r2SCAN gives a Zn atom (bonded to 4 O; 3.84 Å from the defect) at an O vacancy (charge 0; the missing O was bonded to 3 Ga; nearest metals Ga at 1.7 Å, Ga at 1.9 Å, Ga at 2.4 Å, Ga at 2.8 Å and Zn at 3.3 Å) in amorphous InGaZnO4 cooled from the melt at 3 K/ps (remark: not checked against measurements; a learned potential made the glass; with the core hole its sign may differ) an initial-state contribution to the Zn 1s binding energy shift from the average over Zn atoms in the defect-free film of -0.02 eV and an initial-state Zn 1s core-level binding energy shift relative to the same atom in the defect-free structure of 0.16 eV.